DFT results

compound; system; method; remark; result
HfO2 (Pca2₁) doped with Sn at 6.25% of the cation sublattice; (111) film at +2% biaxial strain, one quasi-random Hf30Sn2O64 cell, uniform polarization reversal with oxygen crossing the cation planes, through Pbcm; DFT (PBEsol); not checked against measurements; "activation barrier for ferroelectric switching 187.5 meV per formula unit; energy of the switched state referenced to the as-built state, dopants staying on the same sites 4.4 meV per formula unit; spontaneous polarisation along c, taken as half the switched charge 73.5 μC/cm2"
(Ca, Hf)-codoped w-AlN with Ca on 16.7% and Hf on 16.7% of cation sites; (0001) film at +1% biaxial strain, one quasi-random Al32Ca8Hf8N48 cell, uniform polarization reversal through the layered hexagonal structure; HSE06 on r2SCAN+rVV10 geometries; not checked against measurements; activation barrier for ferroelectric switching 257.4 meV per formula unit
(Mg, Zr)-codoped w-AlN with Mg on 8.33% and Zr on 8.33% of cation sites; (0001) film at +1% biaxial strain, one quasi-random Al40Mg4Zr4N48 cell, lowest unconstrained path found for polarization reversal in 48 formula units; DFT (PBEsol); not checked against measurements; activation barrier for ferroelectric switching 73.0 meV per formula unit
polar orthorhombic (Pca21) ZrO2 with uncompensated vacancies on 1.56% of the O sites; (001) film at 0% biaxial strain, Zr32O63 cell, uniform polarization reversal with the polar and spacer layers swapping roles; r2SCAN+rVV10; not checked against measurements; "activation barrier for ferroelectric switching 43.3 meV per formula unit; energy of the switched state referenced to the as-built state, dopants staying on the same sites 7.8 meV per formula unit; spontaneous polarisation along c, taken as half the switched charge 54.3 μC/cm2"